Computed values

Formula	Space group	System	Method	Result	experiment
tetragonal Co2CuBe3	P4/mmm	NM calculation	r2SCAN meta-GGA	cell volume per atom 8.8 Å³ per atom	-
monoclinic NaSb3F10	Cm	-	r²SCAN+D3	mass density 4.23 g/cm³; decomposition energy (negative if stable) 56 meV/atom	NaSb3F10 (P63): density 4.23 g/cm³ (measured density)
monoclinic SnRuS	P2_1/c	-	r²SCAN+rVV10	cell volume per atom 18.0 Å³ per atom	-
hexagonal Zr5Sn	P-62m	-	r2SCAN meta-GGA	cell volume per atom 22.9 Å³ per atom	-
rhombohedral PbZnF6	R-3	-	r²SCAN+rVV10	mass density 6.04 g/cm³; decomposition energy (negative if stable) 186 meV/atom; E_coh per atom 3.40 eV per atom	-
monoclinic Cs2Al4O7	C2	-	r2SCAN meta-GGA	net magnetic moment μ 0.00 Bohr magnetons per atom	-
monoclinic AgTiF6	C2	-	r2SCAN meta-GGA	E_f -2.71 eV per atom	-
monoclinic Cs2LiCuCl4	C2	-	r2SCAN meta-GGA	net magnetic moment μ 0.00 Bohr magnetons per atom	-
orthorhombic NaMnSiO4	Pnma	-	r²SCAN+U+rVV10	maximum local magnetic moment 3.30 μB; saturation magnetic polarisation Js 0.63 T; FM stabilisation energy against the most favourable competing order 2 meV per magnetic atom	-
tetragonal MnFePt2	P4/mmm	-	DFT (PBE)	net magnetic moment μ 0.89 Bohr magnetons per atom	-
orthorhombic LiAg2VO4	Pmn2_1	-	r²SCAN+rVV10	cell volume per atom 12.9 Å³ per atom	-
rhombohedral Be2(BO3)F	R-3c	-	DFT (PBE)	net magnetic moment μ 0.00 Bohr magnetons per atom	-
hexagonal CrRhP	P-62m	-	DFT (PBE)	maximum local magnetic moment 2.58 μB; saturation magnetic polarisation Js 0.00 T; absolute DOS spin polarization at EF 0.0 %; FM stabilisation energy against the most favourable competing order -159 meV per magnetic atom	-
WTeS	R3m	-	rev-vdW-DF2	net magnetic moment μ 0.00 Bohr magnetons per atom	-
cubic Sr2CoTiO6	Fm-3m	-	r²SCAN+U	net magnetic moment μ 0.00 Bohr magnetons per atom	-
triclinic RbAu2Br7	P1	-	r²SCAN+rVV10	calculated energy band gap 0.81 eV	-
tetragonal Mg8Pd	I4/mmm	-	DFT (PBE)	E_f -0.14 eV per atom	-
ZrRhAs	Pnma	-	HSE06 hybrid DFT	calculated energy band gap 0.00 eV	-
orthorhombic CeSi5	Immm	-	DFT (PBE)	net magnetic moment μ 0.00 Bohr magnetons per atom	-
Mn2VPN4	P21	-	r2SCAN meta-GGA	calculated energy band gap 0.29 eV	-
SnGe2Si	I-42d	-	r2SCAN meta-GGA	cell volume per atom 24.6 Å³ per atom	-
rhombohedral MgNiTc2O6	R3	-	r²SCAN+U	calculated energy band gap 1.98 eV	-
monoclinic Ca2MnSbO6	P2_1/c	-	r2SCAN meta-GGA	cell volume per atom 11.6 Å³ per atom	-
hexagonal BaP2N4	P6_322	-	HSE06 hybrid DFT	calculated minimum direct energy gap 4.39 eV	-